Simulation summary

trigonal IrCu₂Al₃ [P3̄m1]; MVS; electronic density of states near the Fermi level (within about 0.2 eV): 0.247 states/eV per atom
trigonal NbVI₆ [P3̄1m], [112̄0] axis strained uniaxially by +1.5%; rev-vdW-DF2; total magnetic moment per atom: 0.3 Bohr magnetons per atom